Q: What does MACE-MPA-0 (machine-learned potential) give for the (11-20) surface of HgZrS3 (R-3c) (6.6 Å film)?
A: The surface energy is 0.24 J/m^2.

Q: What does PBEsol give for the (112̄0) face of trigonal MgZn₂Se₃ (magnesium zinc selenide) (P3m1, #156) (6.1 Å film)?
A: The surface energy is 0.46 J/m^2.

Task: estimate the PBEsol result for the (112̄0) face of trigonal GaAlInN₃ (gallium aluminum indium nitride) (P3m1, #156) (7.6 Å film).
Answer: surface energy 1.97 J/m^2

Task: estimate the rigid-ion Morse (force field) result for the (112̄0) face of rhombohedral BaSrO₂ (barium strontium oxide) (R3̄m, #166) (9.6 Å film).
Answer: surface energy 1.01 J/m^2

Task: estimate the SevenNet-0 (machine-learned potential) result for the (101̄0) face of hexagonal intermetallic CaMg₂ (P6₃/mmc, #194) (16.1 Å film).
Answer: surface energy 0.40 J/m^2

Task: estimate the r2SCAN result for the (112̄0) face of AlB2-type MgB₂ (6.2 Å film) (remark: doubtful: it includes the strain energy of another functional's geometry).
Answer: surface energy 2.48 J/m^2

Q: What does PET-OMat-S (machine-learned potential) give for the (110) face of tetragonal NbTe₄ (niobium telluride) (P4/mcc, #124) (9.4 Å film)?
A: The surface energy is 0.06 J/m^2.

Task: estimate the EAM (force field) result for the (100) face of monoclinic intermetallic TiW₂ (C2/m, #12) (11.8 Å film).
Answer: surface energy 2.24 J/m^2

Q: What does PET-OMat-S (machine-learned potential) give for the (110) face of rock salt ScS (Fm3̄m, #225) (3.6 Å film)?
A: The surface energy is 0.97 J/m^2.

Q: What does optB86b-vdW give for the (001) face of monoclinic Ru₂GeSi (P2₁, #4) (14.3 Å film) (remark: doubtful: it includes the strain energy of another functional's geometry)?
A: The surface energy is 2.42 J/m^2.

Q: What does rigid-ion Morse (force field) give for the (100) face of monoclinic Mg₃Zn₂O₅ (magnesium zinc oxide) (C2/m, #12) (13.0 Å film)?
A: The surface energy is 2.77 J/m^2.

Q: What does PBE give for the (001) face of bcc Fe (Im3̄m, #229) (5.7 Å film)?
A: The surface energy is 2.55 J/m^2.
Experimentally, Fe (Im-3m) has a mean surface energy of 2.17 J/m².

Q: What does rigid-ion Morse (force field) give for the (112̄0) face of hexagonal MgZnO₂ (magnesium zinc oxide) (P6̄m2, #187) (8.8 Å film)?
A: The surface energy is 1.15 J/m^2.

Q: What does SCAN give for the (110) surface of chalcopyrite AgGaS2 (I-42d) (8.2 Å film) (remark: doubtful: it includes the strain energy of another functional's geometry)?
A: The surface energy is 0.47 J/m^2.

Q: What does r2SCAN give for the (111) face of Nb (4.7 Å film) (remark: doubtful: it includes the strain energy of another functional's geometry)?
A: The surface energy is 2.50 J/m^2.
In experiments on Nb (Im-3m), the mean surface energy is 2.1 J/m² (high temperature, near melting point).

Task: estimate the PBE result for the (101̄0) face of trigonal intermetallic CoCu (P3̄m1, #164) (6.5 Å film) (remark: doubtful: it includes the strain energy of another functional's geometry).
Answer: surface energy 2.29 J/m^2

Task: estimate the r2SCAN result for the (001) surface of rock-salt MgSe (Fm-3m) (5.4 Å film).
Answer: surface energy 0.34 J/m^2

Task: estimate the PET-OMat-S (machine-learned potential) result for the (112̄0) face of rhombohedral GaInPSb (R3m, #160) (4.3 Å film).
Answer: surface energy 0.23 J/m^2

Q: What does PET-MAD-S 1.6 (machine-learned potential) give for the (11-20) surface of SrHfSbBi (R3m) (4.3 Å film)?
A: The surface energy is 0.59 J/m^2.

Task: estimate the PBE result for the (11-20) surface of SiC (R-3m) (4.6 Å film).
Answer: surface energy 2.24 J/m^2
Measurements on SiC (hexagonal, P63mc) find a mean surface energy of 3 J/m².

Q: What does PBEsol+U+D3 give for the (110) face of orthorhombic AgCu₃O₂ (silver copper oxide) (Cmce, #64) (4.4 Å film) (remark: doubtful: it includes the strain energy of another functional's geometry)?
A: The surface energy is 1.37 J/m^2.

Q: What does PBEsol give for the (10-10) surface of RhPt (R-3m) (6.3 Å film)?
A: The surface energy is 2.39 J/m^2.

Q: What does PET-OMat-S (machine-learned potential) give for the (010) face of monoclinic Ge₂SeTe (Cm, #8) (6.1 Å film)?
A: The surface energy is 0.35 J/m^2.

Task: estimate the PBE result for the (001) face of ε-FeSi (P2₁3, #198) (8.9 Å film) (remark: doubtful).
Answer: surface energy 2.36 J/m^2

Q: What does PBEsol give for the (100) face of monoclinic ZrTiO₄ (zirconium titanium oxide) (C2, #5) (9.7 Å film)?
A: The surface energy is 0.97 J/m^2.

Q: What does r2SCAN give for the (001) surface of IrSi (P213) (7.1 Å film)?
A: The surface energy is 1.40 J/m^2.

Q: What does PBE give for the (010) face of C54-TiSi₂ (4.1 Å film)?
A: The surface energy is 1.90 J/m^2.

Task: estimate the LDA result for the (100) face of tetragonal LaNi₂Ge₂ (lanthanum nickel germanide) (I4/mmm, #139) (8.3 Å film).
Answer: surface energy 1.54 J/m^2

Task: estimate the PBEsol result for the (010) face of monoclinic TiSiN₂O (Cc, #9) (8.7 Å film).
Answer: surface energy 1.59 J/m^2

Q: What does r2SCAN give for the (010) face of orthorhombic Nb₂AsP (Imm2, #44) (6.8 Å film) (remark: doubtful: it includes the strain energy of another functional's geometry)?
A: The surface energy is 2.54 J/m^2.

Q: What does PET-OMAD-S (machine-learned potential) give for the (11-20) surface of CuPt-ordered GaAlAs2 (R3m) (12.1 Å film)?
A: The surface energy is 0.71 J/m^2.

Task: estimate the PBE result for the (112̄0) face of rhombohedral KInS₂ (potassium indium sulfide) (R3̄m, #166) (3.9 Å film).
Answer: surface energy 0.12 J/m^2